Crystal & Symmetry & System & Theory & Remark & Result \\
\hline
TlSr2CaCu2O7 & P4/mmm & r2SCAN structure & r²SCAN + spin-orbit coupling & - & areal ballistic conductance for transport normal to the (001) plane 0.0341 ×10¹⁵ S/m²; areal ballistic conductance for transport normal to the (100) plane 0.246 ×10¹⁵ S/m²; areal ballistic conductance for transport normal to the (110) plane 0.239 ×10¹⁵ S/m²; areal ballistic conductance for transport normal to the (101) plane 0.237 ×10¹⁵ S/m²; areal ballistic conductance for transport normal to the (111) plane 0.234 ×10¹⁵ S/m² \\
half-Heusler PtMgSb & F4̄3m, cubic & - & LAK & not checked against measurements & areal ballistic conductance for transport normal to the (001) plane 0.650 ×10¹⁵ S/m²; areal ballistic conductance for transport normal to the (110) plane 0.635 ×10¹⁵ S/m²; areal ballistic conductance for transport normal to the (111) plane 0.665 ×10¹⁵ S/m²; ballistic conductance per area, mean over all planes 0.650 ×10¹⁵ S/m² \\
OsLu₃ & Pnma, orthorhombic & r2SCAN structure, axes c < a < b & HSE06 & - & areal ballistic conductance for transport normal to the (001) plane 0.201 ×10¹⁵ S/m²; areal ballistic conductance for transport normal to the (100) plane 0.188 ×10¹⁵ S/m²; areal ballistic conductance for transport normal to the (010) plane 0.248 ×10¹⁵ S/m²; areal ballistic conductance for transport normal to the (110) plane 0.210 ×10¹⁵ S/m²; areal ballistic conductance for transport normal to the (101) plane 0.200 ×10¹⁵ S/m²; areal ballistic conductance for transport normal to the (011) plane 0.211 ×10¹⁵ S/m² \\
In₂Ir & Fddd, orthorhombic & r2SCAN structure, axes a < b < c & HSE06 & - & areal ballistic conductance for transport normal to the (001) plane 0.494 ×10¹⁵ S/m²; areal ballistic conductance for transport normal to the (100) plane 0.590 ×10¹⁵ S/m²; areal ballistic conductance for transport normal to the (010) plane 0.473 ×10¹⁵ S/m²; areal ballistic conductance for transport normal to the (110) plane 0.552 ×10¹⁵ S/m²; areal ballistic conductance for transport normal to the (101) plane 0.582 ×10¹⁵ S/m²; areal ballistic conductance for transport normal to the (011) plane 0.479 ×10¹⁵ S/m² \\
ReLu₂C₂ & Pnma, orthorhombic & r2SCAN structure, axes b < a < c & r2SCAN & - & areal ballistic conductance for transport normal to the (001) plane 0.240 ×10¹⁵ S/m²; areal ballistic conductance for transport normal to the (100) plane 0.316 ×10¹⁵ S/m²; areal ballistic conductance for transport normal to the (010) plane 0.315 ×10¹⁵ S/m²; areal ballistic conductance for transport normal to the (110) plane 0.331 ×10¹⁵ S/m²; areal ballistic conductance for transport normal to the (101) plane 0.285 ×10¹⁵ S/m²; areal ballistic conductance for transport normal to the (011) plane 0.323 ×10¹⁵ S/m² \\
In₂IrLi & Fm3̄m, cubic & - & PBEsol & not checked against measurements & areal ballistic conductance for transport normal to the (001) plane 0.790 ×10¹⁵ S/m²; areal ballistic conductance for transport normal to the (110) plane 0.767 ×10¹⁵ S/m²; areal ballistic conductance for transport normal to the (111) plane 0.778 ×10¹⁵ S/m²; ballistic conductance per area, mean over all planes 0.778 ×10¹⁵ S/m² \\
NiAs-type BiRh & - & r2SCAN structure & r2SCAN & the lattice has imaginary phonons at 295 K in one or more functionals & areal ballistic conductance for transport normal to the (0001) plane 0.744 ×10¹⁵ S/m²; areal ballistic conductance for transport normal to the (101̄0) plane 0.869 ×10¹⁵ S/m²; areal ballistic conductance for transport normal to the (112̄0) plane 0.856 ×10¹⁵ S/m²; areal ballistic conductance for transport normal to the (101̄1) plane 0.808 ×10¹⁵ S/m² \\
AuLuSi & P6̄m2, hexagonal & r2SCAN structure & LAK & - & areal ballistic conductance for transport normal to the (0001) plane 0.0945 ×10¹⁵ S/m²; areal ballistic conductance for transport normal to the (101̄0) plane 0.108 ×10¹⁵ S/m²; areal ballistic conductance for transport normal to the (112̄0) plane 0.109 ×10¹⁵ S/m²; areal ballistic conductance for transport normal to the (101̄1) plane 0.112 ×10¹⁵ S/m² \\
LiIrAl2 & Fm-3m & - & HSE06 & not checked against measurements & areal ballistic conductance for transport normal to the (001) plane 0.893 ×10¹⁵ S/m²; areal ballistic conductance for transport normal to the (110) plane 0.883 ×10¹⁵ S/m²; areal ballistic conductance for transport normal to the (111) plane 0.876 ×10¹⁵ S/m²; ballistic conductance per area, mean over all planes 0.887 ×10¹⁵ S/m² \\
In₁₁Ni₆La₅ & Cmmm, orthorhombic & r2SCAN structure, axes c < a < b & LAK & - & areal ballistic conductance for transport normal to the (111) plane 0.231 ×10¹⁵ S/m² \\
L12 Ru₃Nb & - & - & PBEsol & not checked against measurements & areal ballistic conductance for transport normal to the (001) plane 1.55 ×10¹⁵ S/m²; areal ballistic conductance for transport normal to the (110) plane 1.55 ×10¹⁵ S/m²; areal ballistic conductance for transport normal to the (111) plane 1.57 ×10¹⁵ S/m²; ballistic conductance per area, mean over all planes 1.57 ×10¹⁵ S/m² \\
TaNiGe & Pnma & r2SCAN structure, axes b < a < c & HSE06 & - & areal ballistic conductance for transport normal to the (111) plane 0.362 ×10¹⁵ S/m² \\
HfNi4P2 & P42/mnm & r2SCAN structure & r²SCAN + spin-orbit coupling & - & areal ballistic conductance for transport normal to the (001) plane 0.660 ×10¹⁵ S/m²; areal ballistic conductance for transport normal to the (100) plane 0.565 ×10¹⁵ S/m²; areal ballistic conductance for transport normal to the (110) plane 0.584 ×10¹⁵ S/m²; areal ballistic conductance for transport normal to the (101) plane 0.643 ×10¹⁵ S/m²; areal ballistic conductance for transport normal to the (111) plane 0.630 ×10¹⁵ S/m² \\
V₈N & P4₂/mnm, tetragonal & r2SCAN structure & r2SCAN & - & areal ballistic conductance for transport normal to the (001) plane 1.07 ×10¹⁵ S/m²; areal ballistic conductance for transport normal to the (100) plane 0.630 ×10¹⁵ S/m²; areal ballistic conductance for transport normal to the (110) plane 0.652 ×10¹⁵ S/m²; areal ballistic conductance for transport normal to the (101) plane 1.03 ×10¹⁵ S/m²; areal ballistic conductance for transport normal to the (111) plane 0.999 ×10¹⁵ S/m² \\
NaHg & Cmcm & r2SCAN structure, axes c < a < b & r²SCAN + spin-orbit coupling & - & areal ballistic conductance for transport normal to the (111) plane 0.404 ×10¹⁵ S/m² \\
Chevrel phase Mo₆CaS₈ & - & r2SCAN structure & r2SCAN & - & areal ballistic conductance for transport normal to the (0001) plane 0.240 ×10¹⁵ S/m²; areal ballistic conductance for transport normal to the (101̄0) plane 0.197 ×10¹⁵ S/m²; areal ballistic conductance for transport normal to the (112̄0) plane 0.194 ×10¹⁵ S/m²; areal ballistic conductance for transport normal to the (101̄1) plane 0.214 ×10¹⁵ S/m² \\
antiperovskite TlY₃C & - & r2SCAN structure & LAK & its Fermi surface is small, so slight doping could change this greatly & areal ballistic conductance for transport normal to the (001) plane 0.0259 ×10¹⁵ S/m²; areal ballistic conductance for transport normal to the (110) plane 0.0234 ×10¹⁵ S/m²; areal ballistic conductance for transport normal to the (111) plane 0.0240 ×10¹⁵ S/m² \\
Rh₇Mg₄As₆ & Im3̄m, cubic & r2SCAN structure & PBEsol & - & areal ballistic conductance for transport normal to the (001) plane 0.266 ×10¹⁵ S/m²; areal ballistic conductance for transport normal to the (110) plane 0.281 ×10¹⁵ S/m²; areal ballistic conductance for transport normal to the (111) plane 0.291 ×10¹⁵ S/m² \\
CaNiH3 & Pm-3m & r2SCAN structure & LAK & - & areal ballistic conductance for transport normal to the (001) plane 0.448 ×10¹⁵ S/m²; areal ballistic conductance for transport normal to the (110) plane 0.559 ×10¹⁵ S/m²; areal ballistic conductance for transport normal to the (111) plane 0.611 ×10¹⁵ S/m² \\
Ba₃Li₄Sb₄ & Immm, orthorhombic & r2SCAN structure, axes a < b < c & PBEsol & without dispersion, so weakly bound layers or chains may lie too far apart; it has a gap, or nearly one, in some functional, so may be no metal & areal ballistic conductance for transport normal to the (111) plane 0.0639 ×10¹⁵ S/m² \\
AgPd₅P & P4/mmm, tetragonal & r2SCAN structure & PBEsol & - & areal ballistic conductance for transport normal to the (001) plane 0.579 ×10¹⁵ S/m²; areal ballistic conductance for transport normal to the (100) plane 0.605 ×10¹⁵ S/m²; areal ballistic conductance for transport normal to the (110) plane 0.638 ×10¹⁵ S/m²; areal ballistic conductance for transport normal to the (101) plane 0.610 ×10¹⁵ S/m²; areal ballistic conductance for transport normal to the (111) plane 0.622 ×10¹⁵ S/m² \\
cubic Laves phase Pd₂Sr & Fd3̄m, cubic & r2SCAN structure & HSE06 & - & areal ballistic conductance for transport normal to the (001) plane 0.248 ×10¹⁵ S/m²; areal ballistic conductance for transport normal to the (110) plane 0.246 ×10¹⁵ S/m²; areal ballistic conductance for transport normal to the (111) plane 0.256 ×10¹⁵ S/m² \\
RhMg₂ & I4/mmm, tetragonal & r2SCAN structure & LAK & - & areal ballistic conductance for transport normal to the (001) plane 0.649 ×10¹⁵ S/m²; areal ballistic conductance for transport normal to the (100) plane 0.554 ×10¹⁵ S/m²; areal ballistic conductance for transport normal to the (110) plane 0.486 ×10¹⁵ S/m²; areal ballistic conductance for transport normal to the (101) plane 0.547 ×10¹⁵ S/m²; areal ballistic conductance for transport normal to the (111) plane 0.506 ×10¹⁵ S/m² \\
Ca2SnGe2 & P4/mbm & r2SCAN structure & r²SCAN + spin-orbit coupling & - & areal ballistic conductance for transport normal to the (001) plane 0.251 ×10¹⁵ S/m²; areal ballistic conductance for transport normal to the (100) plane 0.394 ×10¹⁵ S/m²; areal ballistic conductance for transport normal to the (110) plane 0.380 ×10¹⁵ S/m²; areal ballistic conductance for transport normal to the (101) plane 0.349 ×10¹⁵ S/m²; areal ballistic conductance for transport normal to the (111) plane 0.364 ×10¹⁵ S/m² \\